Simulation summary

According to mBEEF, Cd2Cs2SPo2 (C2/m) (remark: doubtful: it includes the strain energy of another functional's geometry) has a ΔHf of -0.8 eV/atom.
At the BLYP level, PdMo2Nb3 (P4/mmm) shows a density of electronic states g(E) within roughly 0.2 eV on either side of the Fermi level of 0.888 states/eV per atom.